Calculated properties

GAM gives MoLaN$_{3}$ (P2$_{1}$/m) (under biaxial strain of -1% in the (001) plane) an energy difference ΔE with respect to the unstrained lattice of 2.157 meV per atom and an average in-plane normal stress (+ tensile, − compressive) of -1.712 GPa. PET-OMat-S (machine-learned potential) predicts that 4H-Ag (P63/mmc) (+1.5% shear strain between [1-100] and [11-20]) has an energy difference ΔE with respect to the unstrained lattice of 0.354 meV per atom and a shear stress component of 0.387 GPa. r²SCAN predicts that Ti$_{3}$Sr$_{2}$BaO$_{9}$ (P4/mmm) (under biaxial strain of +0.5% in the (100) plane) has an energy difference ΔE with respect to the unstrained lattice of 0.558 meV per atom and an average in-plane normal stress (+ tensile, − compressive) of 1.819 GPa. PET-OMat-S+D3(BJ) (machine-learned potential) predicts that Nb$_{3}$TaGa$_{4}$O$_{16}$ (C2) (under uniaxial strain of -3.6% in the [001] direction, other dimensions fixed) has an energy difference ΔE with respect to the unstrained lattice of 14.34 meV per atom and a uniaxial stress (tension positive) of -11.96 GPa. Stillinger-Weber (force field) predicts that Zn4Cd6SeSTe8 (P1) (+0.5% biaxial strain in the (001) plane) has an energy difference ΔE with respect to the unstrained lattice of 0.378 meV per atom and an average in-plane normal stress (+ tensile, − compressive) of 0.406 GPa. rVV10 gives α-CF$_{4}$ (C2/c) (under biaxial strain of +1.5% in the (001) plane, other dimensions fixed) an energy difference ΔE with respect to the unstrained lattice of 0.336 meV per atom and an average in-plane normal stress (+ tensile, − compressive) of 0.275 GPa. GGA-PBEsol predicts that In$_{3}$Pt$_{2}$ (P$\bar{3}$m1) ([0001] axis strained uniaxially by -3%) (remark: doubtful) has an energy difference ΔE with respect to the unstrained lattice of 8.414 meV per atom. LAK predicts that hexagonal La$_{2}$O$_{3}$ (P$\bar{3}$m1) ([11$\bar{2}$0] axis strained uniaxially by +2%) has an energy difference ΔE with respect to the unstrained lattice of 1.630 meV per atom and a uniaxial stress (tension positive) of 1.528 GPa. PET-OMat-S (machine-learned potential) gives SrPb$_{4}$Te$_{5}$ (R$\bar{3}$m) (under biaxial strain of -0.8% in the (0001) plane) an energy difference ΔE with respect to the unstrained lattice of 0.679 meV per atom and an average in-plane normal stress (+ tensile, − compressive) of -0.380 GPa. r²SCAN gives AlNi$_{3}$U$_{2}$ (P6$_{3}$/mmc) ([11$\bar{2}$0] axis strained uniaxially by +2.4%) (remark: doubtful) an energy difference ΔE with respect to the unstrained lattice of 3.793 meV per atom and a uniaxial stress (tension positive) of 3.269 GPa. GGA-PBEsol predicts that LaLuV2O8 (I-4m2) (-1.6% biaxial strain in the (100) plane) has an energy difference ΔE with respect to the unstrained lattice of 7.644 meV per atom and an average in-plane normal stress (+ tensile, − compressive) of -5.420 GPa. PET-OMat-S+D3(BJ) (machine-learned potential) predicts that RuO$_{4}$ (C2/c) (under biaxial strain of +2% in the (001) plane, other dimensions fixed) has an energy difference ΔE with respect to the unstrained lattice of 1.218 meV per atom and an average in-plane normal stress (+ tensile, − compressive) of 0.551 GPa. PET-MAD-S 1.6 (machine-learned potential) predicts that Sn$_{2}$NbTiAs$_{2}$ (P4mm) (under biaxial strain of +4.5% in the (001) plane, other dimensions fixed) has an energy difference ΔE with respect to the unstrained lattice of 66.23 meV per atom and an average in-plane normal stress (+ tensile, − compressive) of 10.25 GPa. r²SCAN gives SnGe$_{7}$C$_{2}$ (I$\bar{4}$m2) ([100] axis strained uniaxially by +0.75%) an energy difference ΔE with respect to the unstrained lattice of 0.275 meV per atom and a uniaxial stress (tension positive) of 0.659 GPa. PET-OMat-S (machine-learned potential) predicts that TiTa5Ge3 (R3) (+1.6% biaxial strain in the (0001) plane, other dimensions held) has an energy difference ΔE with respect to the unstrained lattice of 8.731 meV per atom and an average in-plane normal stress (+ tensile, − compressive) of 4.756 GPa. AM05 predicts that ZnMg$_{3}$O$_{4}$ (Pmmm) (under biaxial strain of +2% in the (100) plane) has an energy difference ΔE with respect to the unstrained lattice of 7.414 meV per atom and an average in-plane normal stress (+ tensile, − compressive) of 6.676 GPa. GGA-PBEsol gives Al$_{6}$In$_{2}$Sb$_{5}$As$_{3}$ (P3m1) (under biaxial strain of -0.5% in the (0001) plane) an energy difference ΔE with respect to the unstrained lattice of 0.531 meV per atom and an average in-plane normal stress (+ tensile, − compressive) of -0.597 GPa. CHGNet 0.3.0 (machine-learned potential) gives wurtzite ZnTe (P6$_{3}$mc) (under biaxial strain of -2.4% in the (10$\bar{1}$0) plane, other dimensions fixed) an energy difference ΔE with respect to the unstrained lattice of 11.08 meV per atom and an average in-plane normal stress (+ tensile, − compressive) of -2.437 GPa. r²SCAN gives SnZrS$_{2}$Se$_{2}$ (Cm) (under biaxial strain of -1.5% in the (010) plane) an energy difference ΔE with respect to the unstrained lattice of 3.209 meV per atom and an average in-plane normal stress (+ tensile, − compressive) of -1.296 GPa. vdW-DF3-opt2 predicts that zinc-blende BeS (under biaxial strain of +2% in the (001) plane) has an energy difference ΔE with respect to the unstrained lattice of 5.542 meV per atom and an average in-plane normal stress (+ tensile, − compressive) of 3.205 GPa. MACE-MPA-0 (machine-learned potential) predicts that Sc$_{4}$AsS$_{4}$ (C2/m) ([100] axis strained uniaxially by +4.5%) has an energy difference ΔE with respect to the unstrained lattice of 11.60 meV per atom and a uniaxial stress (tension positive) of 3.937 GPa. SevenNet-l3i5 (machine-learned potential) gives Rh$_{2}$USi$_{2}$ (Fmmm) (under biaxial strain of +2.25% in the (110) plane, other dimensions fixed) an energy difference ΔE with respect to the unstrained lattice of 17.56 meV per atom and an average in-plane normal stress (+ tensile, − compressive) of 7.162 GPa. GGA-PBEsol predicts that Pd$_{2}$W$_{3}$ (I4/mmm) (under biaxial strain of +2% in the (110) plane) (remark: doubtful) has an energy difference ΔE with respect to the unstrained lattice of 5.245 meV per atom. MACE-MPA-0 (machine-learned potential) gives Y$_{6}$Mg$_{2}$N (Fm$\bar{3}$m) (under biaxial strain of -2.4% in the (001) plane) an energy difference ΔE with respect to the unstrained lattice of 6.016 meV per atom and an average in-plane normal stress (+ tensile, − compressive) of -1.591 GPa.